Formula; Symmetry; Method; Remark; Highest zone-center phonon [cm⁻¹]
Cd2Ag4SiGeSe4Te4; #5; MACE-MPA-0 (machine-learned potential); without LO-TO splitting; 335
V2MoTaGeSi; #6; PET-OMat-S (machine-learned potential); without LO-TO splitting; 427